Simulation summary

Task: estimate the PET-MAD-S 1.6 (machine-learned potential) result for silver tetrathiophosphate (Ag$_3$PS$_4$) in P-43m, no. 215 (+0.5% isotropic strain within the (111) plane).
Answer: energy relative to the unstrained cell 0.238 meV/atom and mean in-plane stress, positive in tension 0.351 GPa

Q: What does LDA give for cesium barium arsenide (CsBaAs) in P4/nmm, no. 129 (lattice parameters set to CsBaP values)?
A: The theoretical smallest direct gap is 0.689 eV.

Task: estimate the PBEsol result for LaCuSi in P63/mmc.
Answer: formation energy -0.62 eV per atom

Task: estimate the r²SCAN-L result for PdZn2 in Fm-3m.
Answer: volume 17.4 Å³ per atom

Q: What does r2SCAN give for Zr2Nb5 in R-3m?
A: The density is 7.973 g/cm³, the mean distance to the nearest neighbour is 2.864 Å, the lattice constant a is 4.745 Å, the lattice constant c is 20.73 Å and the mean distance from the Zr site to its 14 nearest neighbours is 3.147 Å.

Q: What does PBEsol+SOC give for Co7Al in Fm-3m (+0.75% uniaxial strain along [001])?
A: The net magnetic moment is 1.26 μB per atom.

Q: What does r2SCAN give for Zn$_4$SeTe$_3$ in Amm2, no. 38?
A: The mean electron effective mass is 0.13 electron masses.

Q: What does HSE06 give for Fe3Ga in Immm (+2% uniaxial strain along [010])?
A: The lowest optical phonon at the zone centre (negative if imaginary) is 119.5 cm⁻¹.

Q: What does PBEsol give for strontium calcium zirconium nitride (Sr$_2$CaZr$_3$N$_6$) in C2/m, no. 12 (remark: doubtful: the gap is so narrow that the bands may be inverted)?
A: The mean electron effective mass is 0.22 electron masses.

Task: estimate the r2SCAN result for intermetallic HfZr$_4$Zn in P4/mmm, no. 123.
Answer: resistivity at 300 K 77.0 μΩ cm

Q: What does TASK give for Pb$_2$CdS$_2$Se in P-3m1, no. 164?
A: The hole mass (harmonic mean over directions) is 0.468 m_e.

Q: What does HISS give for hafnium nickel silicide (HfNiSi) in P4/nmm, no. 129?
A: The volume is 14.6 Å³ per atom.